We ran r²SCAN on GeSc5Se5 (C2/m, monoclinic) and found that its permittivity at 633 nm (ε1) is 7.7 and its permittivity at 633 nm (ε2) is 7.2.
We ran r²SCAN on FeMn2 (C2/c, monoclinic) and found that its electrons per atom (filled shells, Mn 3d) is 5.6, its band centre from the Fermi level (filled shells, Mn 3d) is -3.09 eV, its electrons per atom (filled shells, Fe 3d) is 6.8 and its band centre from the Fermi level (filled shells, Fe 3d) is -2.40 eV.
We ran r²SCAN on Mn2Al9 (P21/c) and found that its formation energy is -0.07 eV per atom.
When AgAsO5Pd (C2/c, monoclinic) is calculated with HSE, the computed least direct gap is 1.01 eV, the computed band gap with spin-orbit coupling is 0.72 eV and the computed least direct gap with spin-orbit coupling is 1.01 eV.
When CaGe3La2Pt4 (P-4m2, tetragonal) is calculated with r²SCAN, the unscreened plasma energy of free electrons is 3.63 eV, the least unscreened plasma energy over polarisations is 3.17 eV, the lowest plasmon is 13.41 eV, the sunlight absorbed by an opaque piece is 48 %, the daylight through a 10 nm film is 39 % and the width of hyperbolic range is 0.00 eV.
When Ba2Pd4AuGe3 (P-4m2) is calculated with r²SCAN, the permittivity at 633 nm (ε1) is -6.0 and the permittivity at 633 nm (ε2) is 11.
We ran r²SCAN on S4Sc3 (I4/mmm, tetragonal) and found that its electrons per atom (filled shells, Sc 3d) is 1.8, its electrons per atom (filled shells, S 3p) is 4.8 and its band centre from the Fermi level (filled shells, S 3p) is -4.28 eV.
When Er9Fe10Ge10 (Immm) is calculated with r²SCAN, the mean Bader basin volume (Er) is 16.0 Å³, the mean Bader basin volume (Fe) is 14.2 Å³ and the mean Bader basin volume (Ge) is 22.4 Å³.
We ran r²SCAN on F8MgSc2 (C2/m, monoclinic) and found that its electrons per atom (filled shells, Sc 3d) is 1.0, its band centre from the valence band top (filled shells, Sc 3d) is -2.44 eV, its electrons per atom (filled shells, F 2p) is 5.6 and its band centre from the valence band top (filled shells, F 2p) is -1.70 eV.
When Ge13Ir4Tm3 (Pm-3n, cubic) is calculated with r²SCAN, the electrons per atom (filled shells, Ge 4p) is 2.6 and the band centre from the Fermi level (filled shells, Ge 4p) is -3.86 eV.
We ran r²SCAN on Mg5Rh2 (P63/mmc, hexagonal) and found that its wavelength (dip in reflectance) is 410 nm and its reflectance (dip in reflectance) is 54 %.
We ran r²SCAN on Mg4Cu2In3 (C2/m) and found that its formation energy is -0.08 eV per atom.